Computed values

1. SiO2-on-silicon system with (110) substrate orientation, Si atom (bonded to 1 O at 1.62 Å and 3 Si at 2.32 to 2.34 Å; bonded to the added O; 3.2 Å into the Si from the interface) at interstitial O (charge 0; 2.0 Å into the Si from the interface) in a stack: HSE06 ΔSCF (remark: atoms' shifts narrowly missed their lab check; one small model of the interface; the frozen core made Si's shifts 12% too large in test molecules) Si 2p XPS chemical shift from the mean binding energy inside the defect-free silicon 0.69 eV